DFT results

orthorhombic ordered W0.5Mo0.5 (Cmmm), isolated Sn impurity / r2SCAN meta-GGA / heat of solution of Sn 1.16 eV / heat of solution of Sn at saturation 1.16 eV / change of volume by one atom of Sn 3.7 Å³ / binding energy of Sn with a vacancy 0.88 eV